DFT results

crystal & symmetry & case & theory & remark & result \\
\hline
BaBi$_3$ & No. 221 & crystal structure from r2SCAN & HSE06 + Boltzmann transport with a constant mean free path & the same calculation in r2SCAN missed its lab check; without dispersion, so weakly bound layers or chains may lie too far apart; the lattice has imaginary phonons at 295 K in one or more functionals & 295 K ordinary Hall coeff. (low field, − for electrons, + for holes) 1.36 ×10⁻¹⁰ m³/C \\
LiSrGe$_2$ & No. 62 & at the r2SCAN equilibrium geometry, lattice constants ordered b < a < c & HSE06 + Boltzmann transport with a constant mean free path & the same calculation in r2SCAN missed its lab check; a component's sign depends on the scattering that is assumed; so anisotropic that a polycrystal's value can lie far from the mean & weak-field ordinary Hall coefficient at 295 K with the magnetic field along the a axis -6.31 ×10⁻¹⁰ m³/C; low-field ordinary Hall constant at 295 K for a field applied along the b direction (positive if hole-like) -4.86 ×10⁻¹⁰ m³/C; low-field ordinary Hall coeff. (295 K, B ∥ c, n-type negative) -0.359 ×10⁻¹⁰ m³/C; orientationally averaged weak-field ordinary Hall coefficient at 295 K -3.84 ×10⁻¹⁰ m³/C \\
AgCdSb & No. 216 & crystal structure from r2SCAN & PBEsol + Boltzmann transport with a constant mean free path & the same calculation in r2SCAN missed its lab check; without dispersion, so weakly bound layers or chains may lie too far apart; the mean Hall coefficient's sign depends on the scattering that is assumed & 295 K ordinary Hall coeff. (low field, − for electrons, + for holes) 0.715 ×10⁻¹⁰ m³/C \\
LuPt$_2$Si & No. 62 & crystal structure from r²SCAN, lattice constants ordered c < b < a & HSE06 + Boltzmann transport with a constant mean free path & the same calculation in r2SCAN missed its lab check & weak-field ordinary Hall coefficient at 295 K with the magnetic field along the a axis -3.06 ×10⁻¹⁰ m³/C; low-field ordinary Hall constant at 295 K for a field applied along the b direction (positive if hole-like) -7.30 ×10⁻¹⁰ m³/C; low-field ordinary Hall coeff. (295 K, B ∥ c, n-type negative) -2.69 ×10⁻¹⁰ m³/C; orientationally averaged weak-field ordinary Hall coefficient at 295 K -4.35 ×10⁻¹⁰ m³/C \\
ZrGa & No. 141 & crystal structure from r2SCAN & HSE06 + Boltzmann transport with a constant relaxation time & the same calculation in r2SCAN missed its lab check on Hall coefficients for a constant mean free path; the mean Hall coefficient's sign depends on the scattering that is assumed; so anisotropic that a polycrystal's value can lie far from the mean & weak-field ordinary Hall coefficient at 295 K with the magnetic field along the a axis 1.02 ×10⁻¹⁰ m³/C; low-field ordinary Hall coeff. (295 K, B ∥ c, n-type negative) 0.815 ×10⁻¹⁰ m³/C; orientationally averaged weak-field ordinary Hall coefficient at 295 K 0.951 ×10⁻¹⁰ m³/C \\
SrPdSi & No. 198 & crystal structure from r2SCAN & r2SCAN + Boltzmann transport with a constant mean free path & this method missed its lab check & 295 K ordinary Hall coeff. (low field, − for electrons, + for holes) 11.5 ×10⁻¹⁰ m³/C \\
Ta$_3$Ni$_2$Si & No. 227 & crystal structure from r2SCAN & r2SCAN + Boltzmann transport with a constant relaxation time & this method missed its lab check on Hall coefficients for a constant mean free path; the mean Hall coefficient's sign depends on the scattering that is assumed & 295 K ordinary Hall coeff. (low field, − for electrons, + for holes) 1.32 ×10⁻¹⁰ m³/C \\
SrCo2Al9 & P6/mmm & r2SCAN structure & r2SCAN with spin–orbit coupling + Boltzmann transport with a constant relaxation time & the same calculation in r2SCAN missed its lab check on Hall coefficients for a constant mean free path & weak-field ordinary Hall coefficient at 295 K with the magnetic field along the a axis 11.7 ×10⁻¹⁰ m³/C; low-field ordinary Hall coeff. (295 K, B ∥ c, n-type negative) 11.3 ×10⁻¹⁰ m³/C; orientationally averaged weak-field ordinary Hall coefficient at 295 K 11.5 ×10⁻¹⁰ m³/C \\
BaRu$_2$P$_2$ & No. 139 & crystal structure from r2SCAN & r2SCAN + Boltzmann transport with a constant relaxation time & this method missed its lab check on Hall coefficients for a constant mean free path & weak-field ordinary Hall coefficient at 295 K with the magnetic field along the a axis 4.42 ×10⁻¹⁰ m³/C; low-field ordinary Hall coeff. (295 K, B ∥ c, n-type negative) -6.32 ×10⁻¹⁰ m³/C; orientationally averaged weak-field ordinary Hall coefficient at 295 K 0.838 ×10⁻¹⁰ m³/C \\
HfNi3 & P63/mmc & r2SCAN structure & r2SCAN with spin–orbit coupling + Boltzmann transport with a constant relaxation time & the same calculation in r2SCAN missed its lab check on Hall coefficients for a constant mean free path; the mean Hall coefficient's sign depends on the scattering that is assumed; so anisotropic that a polycrystal's value can lie far from the mean & weak-field ordinary Hall coefficient at 295 K with the magnetic field along the a axis 20.0 ×10⁻¹⁰ m³/C; low-field ordinary Hall coeff. (295 K, B ∥ c, n-type negative) 55.6 ×10⁻¹⁰ m³/C; orientationally averaged weak-field ordinary Hall coefficient at 295 K 31.9 ×10⁻¹⁰ m³/C \\
Mg$_2$Ir$_5$BeB$_2$ & No. 127 & crystal structure from r2SCAN & LAK + Boltzmann transport with a constant relaxation time & the same calculation in r2SCAN missed its lab check on Hall coefficients for a constant mean free path; may not be converged; so anisotropic that a polycrystal's value can lie far from the mean & weak-field ordinary Hall coefficient at 295 K with the magnetic field along the a axis 1.04 ×10⁻¹⁰ m³/C; low-field ordinary Hall coeff. (295 K, B ∥ c, n-type negative) 0.022 ×10⁻¹⁰ m³/C; orientationally averaged weak-field ordinary Hall coefficient at 295 K 0.702 ×10⁻¹⁰ m³/C \\
LaIr$_2$B$_2$C & No. 139 & crystal structure from r2SCAN & LAK + Boltzmann transport with a constant relaxation time & the same calculation in r2SCAN missed its lab check on Hall coefficients for a constant mean free path & weak-field ordinary Hall coefficient at 295 K with the magnetic field along the a axis 3.45 ×10⁻¹⁰ m³/C; low-field ordinary Hall coeff. (295 K, B ∥ c, n-type negative) 1.06 ×10⁻¹⁰ m³/C; orientationally averaged weak-field ordinary Hall coefficient at 295 K 2.65 ×10⁻¹⁰ m³/C \\
C15 LuRh$_2$ & No. 227 & crystal structure from r2SCAN & r2SCAN + Boltzmann transport with a constant mean free path & this method missed its lab check; the bands' parts of the mean Hall coefficient nearly cancel, so unequal scattering could change even its sign & 295 K ordinary Hall coeff. (low field, − for electrons, + for holes) 1.68 ×10⁻¹⁰ m³/C \\
Rb$_4$Au$_7$Sn$_2$ & No. 166 & crystal structure from r2SCAN & HSE06 + Boltzmann transport with a constant mean free path & the same calculation in r2SCAN missed its lab check & weak-field ordinary Hall coefficient at 295 K with the magnetic field along the a axis -6.51 ×10⁻¹⁰ m³/C; low-field ordinary Hall coeff. (295 K, B ∥ c, n-type negative) -35.4 ×10⁻¹⁰ m³/C; orientationally averaged weak-field ordinary Hall coefficient at 295 K -16.1 ×10⁻¹⁰ m³/C \\
Li$_2$AuSn$_2$ & No. 141 & crystal structure from r2SCAN & HSE06 + Boltzmann transport with a constant mean free path & the same calculation in r2SCAN missed its lab check & weak-field ordinary Hall coefficient at 295 K with the magnetic field along the a axis 7.73 ×10⁻¹⁰ m³/C; low-field ordinary Hall coeff. (295 K, B ∥ c, n-type negative) 3.46 ×10⁻¹⁰ m³/C; orientationally averaged weak-field ordinary Hall coefficient at 295 K 6.31 ×10⁻¹⁰ m³/C \\
ScNiP & Pnma & r2SCAN structure, axes b < a < c & LAK + Boltzmann transport with a constant mean free path & the same calculation in r2SCAN missed its lab check; its Fermi surface is small, so slight doping could change this greatly; the mean Hall coefficient's sign depends on the scattering that is assumed; so anisotropic that a polycrystal's value can lie far from the mean & weak-field ordinary Hall coefficient at 295 K with the magnetic field along the a axis -443 ×10⁻¹⁰ m³/C; low-field ordinary Hall constant at 295 K for a field applied along the b direction (positive if hole-like) 44.3 ×10⁻¹⁰ m³/C; low-field ordinary Hall coeff. (295 K, B ∥ c, n-type negative) 255 ×10⁻¹⁰ m³/C; orientationally averaged weak-field ordinary Hall coefficient at 295 K -47.9 ×10⁻¹⁰ m³/C \\